Calculated properties

crystal	space group	case	method	remark	result
Cd2Hg3Zn3S8	P-4	Bi substituting for Zn (site 1 of 2), 1 in 6	DFT (PBEsol)	-	substitution energy 2.47 eV
TiNb2Mo3	Amm2	(010) surface, 9.1 Å film	DFT (PBEsol)	-	work function 4.61 eV
Tl2Cu2GeTe4	Fmm2	(110)-oriented surface, 8.3 Å slab	r2SCAN meta-GGA	-	electron affinity 4.12 eV
Ag2Zn8Ga	C2/m	(001) surface, 19.0 Å film	DFT (PBEsol)	-	work function 4.24 eV
Sc-Zr-Ir-Ag compound ScZrIrAg	F-43m	neutral vacancy on the Zr sublattice, 32-atom supercell, referenced to the pure elements	PET-OMAD-S (machine-learned potential)	-	formation energy 1.28 eV
alpha-NiMoO4	C2/m	Nb substituting for Mo (site 2 of 2), 25% Nb	MS1	-	net spin moment of the cell 7 μB; largest spin moment on one atom 1.655 μB
rock-salt CrN	Fm-3m	Zn substituting for Cr, 1 in 16	r²SCAN+rVV10	not the ground state	density of states within about 0.4 eV of the Fermi level 0.499 states/eV per atom; spin polarisation near the Fermi level 87.74 %; net spin moment of the cell 43.48 μB; largest spin moment on one atom 2.613 μB
Ca-Pd-In-Sn compound CaPd4In2Sn	R-3m	neutral antisite Ca on the In sublattice, 32-site supercell	HSE06 hybrid DFT	-	density of states within about 0.4 eV of the Fermi level 0.272 states/eV per atom
strontium yttrium copper sulfide SrYCuS3	Cmcm	Y-site Cd, on 1 of 6 sublattice sites	r2SCAN meta-GGA	-	lattice constant a 3.920 Å; lattice constant b 13.04 Å; lattice constant c 10.25 Å; mean distance from the doped site to its 6 nearest neighbours 2.744 Å; change in volume per atom 0.121 %
barium titanium tantalum oxide Ba2TiTaO6	Fm-3m	Ta-site Mo, on 1 of 4 sublattice sites	WC	-	density of states within about 0.4 eV of the Fermi level 0.180 states/eV per atom; largest spin moment on one atom 1.613 μB
francium lutetium sulfide FrLuS2	P6_3/mmc	(11-20)-oriented surface, 7.9 Å slab	HSE06 hybrid DFT	-	mean distance to the nearest neighbour 2.801 Å; distance between the film's outermost nuclei 7.593 Å; shortest distance between two atoms 2.530 Å
2H-MoS2	P6_3/mmc	Mo-site Na, on 1 of 18 sublattice sites	rVV10	doubtful: the moment doesn't fit the electron count, so bands are partly filled on this k-mesh	net spin moment of the cell 1.112 μB; largest spin moment on one atom 0.125 μB